DFT results

| Crystal | Space group | Case | Functional | Remark | Vacancy-induced change in total magnetic moment [Bohr magnetons] |
|---|---|---|---|---|---|
| lanthanum zirconium nitride La4ZrN4 | R-3m, No. 166 | neutral nitrogen vacancy defect (v_N) | r²SCAN | - | 0.47 |
| Mn-Rh-Al compound MnRhAl2 | P4/mmm, No. 123 | neutral manganese vacancy defect (v_Mn) | r²SCAN | - | -1.9 |
| titanium indium nitride Ti2InN | P63/mmc, No. 194 | neutral nitrogen vacancy defect (v_N) | LDA | - | 0.00 |
| Nd-Ni-Al compound NdNi2Al3 | P6/mmm, No. 191 | neutral nickel vacancy defect (v_Ni) | r²SCAN | 4f moments left out | 0.00 |